Simulation summary

| Compound | Theory | Remark | Result |
|---|---|---|---|
| a single Co adatom on Pt(111) under 3% of biaxial tension | r2SCAN+rVV10 | not checked against measurements; the slab's magnetism may be an artefact | hopping diffusion barrier in the easiest direction 0.226 eV |
| single Si adatom on Si(100)-(2×1), with one H on each dimer atom | rev-vdW-DF2 | the same calculation in r2SCAN+rVV10 missed its lab check on barriers; a lower route may have been missed; the adatom is metastable, as it's lower once it enters or rearranges the surface; it may sink or react before it hops; it has partly or wholly broken a bond of the surface | hopping diffusion barrier in the easiest direction 1.123 eV; hopping diffusion barrier in the second easiest direction 1.161 eV |
| a single Y adatom on Rh(111) | PBEsol | the same calculation in r2SCAN+rVV10 missed its lab check on barriers | hopping diffusion barrier in the easiest direction 0.183 eV |